interstitial O in amorphous In-Ga-Zn oxide (In:Ga:Zn = 2:3:1), at a site where it rests at charge 0 as a peroxide ion, with O bonded to Ga at 1.89 Å, In at 2.37 Å, and O bonded to Ga at 1.94 Å, In at 2.20 Å
functional: r²SCAN
remark: a learned potential made the glass; not checked against measurements, and a related check on crystals missed; one site in one model
transition level above valence band (0/-2): 0.61 eV

amorphous InZnO_x (In/Zn = 1/3), Zn atom (neighbours O at 1.95, 1.97, 2.03 and 2.04 Å; nearest metal Zn at 2.87 Å), pristine, quenched model 1
functional: HSE06 ΔSCF on r2SCAN geometries
remark: not checked against measurements; a learned potential made the glass
core-level Zn 2p binding-energy shift (relative to its element's mean in the defect-free film): 0.18 eV